Simulation summary

When CdSn3S3Te [R3m] is calculated with PET-OMat-S (machine-learned potential), the elastic stiffness constant C11 is 39.54 GPa, the elastic stiffness constant C12 is 16.98 GPa, the elastic stiffness constant C13 is 7.43 GPa, the elastic stiffness constant C33 is 25.68 GPa and the elastic stiffness constant C44 is -1.52 GPa.
We ran PBEsol on Ti2MoGe2 [P4/mbm] (remark: doubtful) and found that its elastic stiffness constant C11 is 278.9 GPa and its elastic stiffness constant C12 is 186.7 GPa.
We ran PET-OMat-S (machine-learned potential) on Sc4Co [I4/m] and found that its elastic stiffness constant C11 is 68.09 GPa, its elastic stiffness constant C12 is 58.57 GPa, its elastic stiffness constant C13 is 42.47 GPa, its elastic stiffness constant C33 is 122.7 GPa and its elastic stiffness constant C44 is 31.36 GPa.
When PdNi4Cu4In3 [P3m1] is calculated with PET-OMat-S (machine-learned potential), the elastic stiffness constant C11 is 212.5 GPa, the elastic stiffness constant C12 is 108.7 GPa, the elastic stiffness constant C13 is 84.08 GPa, the elastic stiffness constant C33 is 203.0 GPa and the elastic stiffness constant C44 is 19.54 GPa.
We ran PBEsol on Rb2CdPbTe4 [I-42m] and found that its elastic stiffness constant C11 is 30.62 GPa, its elastic stiffness constant C12 is 11.35 GPa, its elastic stiffness constant C13 is 8.43 GPa, its elastic stiffness constant C33 is 39.72 GPa and its polycrystalline longitudinal sound velocity is 2.081 km/s.
We ran PET-OMAD-S (machine-learned potential) on PbGe3 [P3m1] and found that its elastic stiffness constant C11 is 77.62 GPa, its elastic stiffness constant C12 is 31.32 GPa, its elastic stiffness constant C13 is 37.16 GPa, its elastic stiffness constant C33 is 83.17 GPa and its elastic stiffness constant C44 is -4.55 GPa.
We ran PET-OMAD-S (machine-learned potential) on W5Sb4 [I4/m] and found that its elastic stiffness constant C11 is 114.6 GPa, its elastic stiffness constant C12 is 119.5 GPa, its elastic stiffness constant C13 is 44.10 GPa, its elastic stiffness constant C33 is 152.9 GPa and its elastic stiffness constant C44 is 32.31 GPa.
We ran PET-MAD-S 1.6 (machine-learned potential) on Y2TaNbPb2 [P-4m2] and found that its elastic stiffness constant C11 is 92.06 GPa, its elastic stiffness constant C12 is 99.79 GPa, its elastic stiffness constant C13 is 41.10 GPa, its elastic stiffness constant C33 is 154.1 GPa and its elastic stiffness constant C44 is 38.40 GPa.
When Ta6C [P-31m] is calculated with LDA (remark: doubtful: the cell is unstable against strain in DFT), the elastic stiffness constant C11 is -607.8 GPa, the elastic stiffness constant C12 is 1166 GPa, the elastic stiffness constant C13 is 170.5 GPa, the elastic stiffness constant C33 is 370.2 GPa and the elastic stiffness constant C44 is -211.2 GPa.
We ran PET-OMat-S (machine-learned potential) on TaZn [P4/nmm] and found that its elastic stiffness constant C11 is 163.8 GPa, its elastic stiffness constant C12 is 140.8 GPa, its elastic stiffness constant C13 is 81.89 GPa, its elastic stiffness constant C33 is 181.8 GPa and its elastic stiffness constant C44 is -0.61 GPa.
We ran MACE-MPA-0+D3(BJ) (machine-learned potential) on LiYO2 [P4/nmm] and found that its elastic stiffness constant C11 is 172.5 GPa, its elastic stiffness constant C12 is 58.42 GPa, its elastic stiffness constant C13 is 53.04 GPa, its elastic stiffness constant C33 is 214.4 GPa and its elastic stiffness constant C44 is -29.62 GPa.
When Pb4HgSe5 [R-3m] is calculated with PET-MAD-S 1.6 (machine-learned potential), the elastic stiffness constant C11 is 37.27 GPa, the elastic stiffness constant C12 is 73.24 GPa, the elastic stiffness constant C13 is 39.76 GPa, the elastic stiffness constant C33 is 70.10 GPa and the elastic stiffness constant C44 is -23.73 GPa.
We ran PET-OMat-S (machine-learned potential) on LuN2 [Fm-3m] (remark: doubtful: the cell is unstable against strain in DFT) and found that its elastic stiffness constant C11 is 69.46 GPa, its elastic stiffness constant C12 is 178.9 GPa and its elastic stiffness constant C44 is 56.15 GPa.
We ran SevenNet-l3i5 (machine-learned potential) on Ag [I4/mmm] (remark: doubtful: the cell is unstable against strain in DFT) and found that its elastic stiffness constant C11 is 72.88 GPa, its elastic stiffness constant C12 is 91.46 GPa, its elastic stiffness constant C13 is 82.26 GPa, its elastic stiffness constant C33 is 112.1 GPa and its elastic stiffness constant C44 is 39.52 GPa.
When CsCl-type TiAl is calculated with r2SCAN (remark: doubtful: the cell is unstable against strain in DFT), the elastic stiffness constant C11 is 103.3 GPa, the elastic stiffness constant C12 is 129.2 GPa and the elastic stiffness constant C44 is 80.08 GPa.
When Tl4SnSe8 [R3m] is calculated with PET-MAD-S 1.6 (machine-learned potential), the elastic stiffness constant C11 is 54.74 GPa, the elastic stiffness constant C12 is 32.19 GPa, the elastic stiffness constant C13 is 26.18 GPa, the elastic stiffness constant C33 is 67.49 GPa and the elastic stiffness constant C44 is -0.70 GPa.